| Formula | System | Theory | Remark | Result |
|---|---|---|---|---|
| pristine TiN(100) | reaction C5H9O2* → C4H9* + CO2 at a full inhibitor layer of pivalic acid (bound by tBuCOOH → C5H9O2* + ½ H2; 3.9 per nm²), 1.78 nm² cell | rev-vdW-DF2//r2SCAN+rVV10 | r2SCAN+rVV10 missed its lab check on layers' densities and losses; from a constrained structure, not a true saddle; its electronic state is in doubt; the path was followed in a higher electronic state; the saddle may be that of another motion | activation barrier 3.17 eV |
| amorphous WO$_{3}$ with 4.1 OH/nm² (model of the native oxide on W) | reaction C5H13O3Si* + H2 → C5H14O3Si + H* at a full inhibitor layer of trimethoxy(propyl)silane (bound by Si(nPr)(OMe)3 + H* → SiC5H13O2* + CH4O; 2.0 per nm²), 1.46 nm² cell | HSE06-D3(BJ)//r2SCAN+rVV10 | r2SCAN+rVV10 missed its lab check on layers' densities and losses; one patch of a glass that a learned potential made; the adsorbed and transition states count from slightly different forms of the surface; the reference surface relaxed to a lower form | activation barrier (from the adsorbed state) 2.07 eV |
| a-SiO$_{2}$ at 4.1 OH nm⁻² with surface-bound O-Co(C$_{5}$H$_{5}$)* from the CoCp2 + O-H* ligand-exchange step with cyclopentadiene elimination | reaction Co(C5H5)* + H2 → CoH* + CpH, 1.45 nm² cell | ωB97M-V//r2SCAN+rVV10 | not checked against measurements; a spin crossing wasn't calculated; one patch of a glass that a learned potential made; the precursor's own reaction is doubtful; the slab has a lower form | activation barrier (from the adsorbed state) 1.03 eV; transition-state energy (relative to the separated reactants) 0.98 eV |
| clean Cu(111) | reaction C4H3S* + H2 → thiophene + H* at a full inhibitor layer of thiophene (bound by thiophene → C4H3S* + ½ H2; 4.7 per nm²), 1.48 nm² cell | RPBE//r2SCAN+rVV10 | r2SCAN+rVV10 missed its lab check on layers' densities and losses | activation barrier (from the adsorbed state) 1.42 eV; transition-state energy (relative to the separated reactants) 1.43 eV; reaction energy (from the separated reactants to the adsorbed products) -1.14 eV; reaction energy (from the separated reactants to the separated products) -1.68 eV; reaction energy (from the separated reactants to the separated products, with the surface annealed) -1.86 eV; desorption energy of the gaseous product -0.54 eV |
| Ge(100) (2×1) reconstructed surface with every dimer atom capped by one H | reaction Ge-H* + PH2(tBu) → Ge-PH(tBu)* + H2 (PH2(tBu) = (tert-butyl)phosphine), 1.28 nm² cell | HSE06-D3(BJ)//r2SCAN+rVV10 | r2SCAN+rVV10 missed its lab check on barriers | activation barrier (from the adsorbed state) 1.96 eV; transition-state energy (relative to the separated reactants) 1.49 eV |
| amorphous HfO2 with 6.7 OH per nm² | reaction C8H17S* + H* → OctSH at a full inhibitor layer of 1-octanethiol (bound by OctSH + OH* → C8H17S* + H2O; 4.2 per nm²), 1.19 nm² cell | HSE06-D3(BJ)//r2SCAN+rVV10 | r2SCAN+rVV10 missed its lab check on layers' densities and losses; one patch of a glass that a learned potential made | activation barrier 0.64 eV; reaction energy (to the adsorbed products) -0.20 eV; reaction energy (to the separated products) 1.23 eV; desorption energy of the gaseous product 1.44 eV |
| bare Si-Co-Si-terminated CoSi$_{2}$(111) surface | reaction [C4H9S]* + MoCl5 → Cl* + [C4H9S]MoCl4 at a full inhibitor layer of butanethiol (bound by BuSH → C4H9S* + H*; 3.6 per nm²), 1.10 nm² cell | r2SCAN+rVV10 | not checked against measurements; the adsorbed precursor is ionized, so this holds only at about one per cell | activation barrier (from the adsorbed state) 1.76 eV |
| (110)-oriented Mo with a (2×1) superstructure of O in threefold hollows (one O per two surface Mo atoms) | reaction RuCp2 → C10H9Ru* + H* (by C-H scission, with the H going to the surface's O; RuCp2 = bis(cyclopentadienyl)ruthenium), 1.12 nm² cell | RPBE//r2SCAN+rVV10 | r2SCAN+rVV10 missed its lab check on barriers | activation barrier (from the adsorbed state) 1.12 eV; transition-state energy (relative to the separated reactants) 1.49 eV |
| Si(100)-(2×1), with one OH and one H on each dimer, and every OH on the same side of the row | reaction O-H* + Hf(MeCp)2Me(OMe) → O-Hf(MeCp)2(OMe)* + CH4 (Hf(MeCp)2Me(OMe) = methoxo(methyl)bis(methylcyclopentadienyl)hafnium), 1.18 nm² cell | r2SCAN+rVV10 | this method missed its lab check on barriers | activation barrier (from the adsorbed state) 0.61 eV; transition-state energy (relative to the separated reactants) -0.45 eV |
| amorphous MoO$_{3}$ surface bearing 4.1 OH groups per square nanometer, a model of the native oxide on Mo metal | reaction O-H* + Ru(EtCp)2 → O-Ru(EtCp)* + EtCpH (Ru(EtCp)2 = bis(ethylcyclopentadienyl)ruthenium) at a full inhibitor layer of bis(dimethylamino)dimethylsilane (bound by SiMe2(NMe2)2 + H* → SiC4H12N* + C2H7N; 2.0 per nm²), less one molecule per cell,, 1.46 nm² cell | r2SCAN+rVV10 | not checked against measurements; from a constrained structure, not a true saddle; one patch of a glass that a learned potential made; the adsorbed precursor is ionized, so this holds only at about one per cell | activation barrier (from the adsorbed state) 1.89 eV |
| amorphous Al2O3 with 7.2 OH per nm² | reaction O-H* + Si3H8 → O-SiH(SiH3)2* + H2, 1.11 nm² cell | HSE06-D3(BJ)//r2SCAN+rVV10 | r2SCAN+rVV10 missed its lab check on barriers; a higher saddle may lie on the way; an unconfirmed saddle; includes a surface proton's move; one patch of a glass that a learned potential made; other bonds change too; the slab has a lower form | activation barrier (from the adsorbed state) 1.24 eV |
| clean Ta(110) | reaction Ru(EtCp)2 → C14H17Ru* + H* (by C-H scission; Ru(EtCp)2 = bis(ethylcyclopentadienyl)ruthenium), 1.23 nm² cell | optB88-vdW//r2SCAN+rVV10 | r2SCAN+rVV10 missed its lab check on barriers; the adsorbed molecule has a nearly broken bond | activation barrier (from the adsorbed state) 1.06 eV |
| bare cubic TaN(100), distorted | reaction Hacac → acac* + H* (by O-H scission, with the H going to the surface's N; Hacac = acetylacetone (enol)), 1.54 nm² cell | optB88-vdW//r2SCAN+rVV10 | r2SCAN+rVV10 missed its lab check on barriers; a lower path may exist; a structure isn't fully relaxed; its electronic state is in doubt; the ideal slab's distortion is peculiar to this cell | activation barrier (from the adsorbed state) 1.38 eV; transition-state energy (relative to the separated reactants) -1.78 eV |
| clean Pt(111) | reaction MoO2(acac)2 → MoO2(acac)* + acac* (MoO2(acac)2 = bis(acetylacetonato)dioxomolybdenum), 1.67 nm² cell | rev-vdW-DF2//r2SCAN+rVV10 | r2SCAN+rVV10 missed its lab check on barriers; a lower path may exist; a structure isn't fully relaxed; the saddle covers only part of the step | activation barrier (from the adsorbed state) 1.45 eV |
| clean Ru(0001) | reaction C4H11OSi* → CH2* + C3H9OSi* at a full inhibitor layer of methoxytrimethylsilane (bound by SiMe3(OMe) → SiC4H11O* + ½ H2; 2.5 per nm²), 1.57 nm² cell | optB88-vdW//r2SCAN+rVV10 | r2SCAN+rVV10 missed its lab check on layers' densities and losses; an unconfirmed saddle; some of the layer's molecules broke further as it was packed | activation barrier 0.23 eV |
| model of the native oxide film on cobalt, wurtzite CoO(0001) with bridging OH at a surface density of 5.7 nm⁻² | reaction Mo(PhEt)2 → Mo(PhEt)* + PhEt (Mo(PhEt)2 = bis(ethylbenzene)molybdenum), 1.40 nm² cell | HSE06-D3(BJ)//r2SCAN+rVV10 | r2SCAN+rVV10 missed its lab check on barriers; a lower path may exist | activation barrier (from the adsorbed state) 1.21 eV; transition-state energy (relative to the separated reactants) 0.12 eV |
| β-Si3N4(0001) with 6.0 OH and 6.0 NH per nm², carrying the product of Mo(cht)(CO)3 → Mo(cht)(CO)2* + CO | reaction Mo(cht)(CO)2* + H2 → Mo(cht)(CO)2(H2) (which leaves the surface), 1.50 nm² cell | optB88-vdW//r2SCAN+rVV10 | not checked against measurements; the precursor's own reaction is doubtful; the slab has a lower form | activation barrier (from the adsorbed state) 0.67 eV; transition-state energy (relative to the separated reactants) 0.57 eV; reaction energy (from the separated reactants to the adsorbed products) 0.14 eV; reaction energy (from the separated reactants to the separated products) 0.91 eV; desorption energy of the gaseous product 0.77 eV |
| Ru(cymene)(chd)-dosed a-Ta$_{2}$O$_{5}$, 4.7 OH/nm², i.e. O-H* + Ru(cymene)(chd) → O-Ru(cymene)(chd·H)* | reaction Ru(cymene)(chd·H)* + H2 → RuH(cymene)* + chd·H2, 1.27 nm² cell | rev-vdW-DF2//r2SCAN+rVV10 | not checked against measurements; a higher saddle may lie on the way; a lower path may exist; one patch of a glass that a learned potential made; other bonds change too; the saddle may be that of another motion; the slab has a lower form | activation barrier (from the adsorbed state) 1.07 eV; transition-state energy (relative to the separated reactants) 0.95 eV; largest barrier from a minimum on the path itself 1.30 eV |
| disordered RuO2 layer on Ru(0001), with 3.8 OH per nm² (a model of ruthenium's native oxide) | reaction [C4H9S]* + MoCl5 → Cl* + [C4H9S]MoCl4 at a full inhibitor layer of butanethiol (bound by BuSH + OH* → C4H9S* + H2O; 3.8 per nm²), 1.57 nm² cell | rev-vdW-DF2//r2SCAN+rVV10 | not checked against measurements; an unconfirmed saddle; its electronic state is in doubt; one patch of a glass that a learned potential made; the adsorbed precursor is ionized, so this holds only at about one per cell | activation barrier (from the adsorbed state) 0.33 eV |
| clean Co(0001) | reaction HfCpCl3 → Hf(C5H5)Cl2* + Cl* (HfCpCl3 = trichloro(cyclopentadienyl)hafnium), 0.84 nm² cell | rev-vdW-DF2//r2SCAN+rVV10 | r2SCAN+rVV10 missed its lab check on barriers | activation barrier (from the adsorbed state) 0.03 eV; transition-state energy (relative to the separated reactants) -1.71 eV |
| clean W(110) | reaction MoCl5 → MoCl5* (between the inhibitors) at a full inhibitor layer of pinacolborane (bound by HBpin → BC6H12O2* + ½ H2; 2.7 per nm²), 1.48 nm² cell | rev-vdW-DF2//r2SCAN+rVV10 | not checked against measurements; the adsorbed precursor is ionized, so this holds only at about one per cell; the inhibitors move aside, over an unknown barrier; the top may be a constrained point on the way into the layer | activation barrier (from the adsorbed state) 1.26 eV |
| hydroxylated monoclinic ZrO2(-111), with 4.5 bridging OH per nm², carrying the product of O-H* + MoO2(acac)2 → O-MoO2(acac)* + Hacac | reaction MoO2(acac)* + H2 → MoHO(OH)(acac)*, 1.33 nm² cell | rev-vdW-DF2//r2SCAN+rVV10 | not checked against measurements | activation barrier (from the adsorbed state) 1.45 eV; transition-state energy (relative to the separated reactants) 1.30 eV; reaction energy (from the separated reactants to the adsorbed products) 0.49 eV |